{"formula": "hcp Ag", "sg": "P63/mmc", "case": "started as hcp", "experimental value": "Ag (Fm-3m): plasma energy 9.2 eV (Drude fit with constant interband permittivity), plasma energy 9 eV (approximate, Drude plasma energy)", "xc": "GGA-PBEsol", "density of states within about 0.2 eV of the Fermi energy [states/eV per atom]": 0.280, "⟨vF⟩ [10⁵ m/s]": 13.34, "direction-averaged Drude plasma frequency [eV]": 9.098, "Drude ħω_p (ab-plane component) [eV]": 9.117, "c-axis unscreened plasma energy [eV]": 9.060, "(ρλ)_avg over directions [10⁻¹⁶ Ω m²]": 8.187}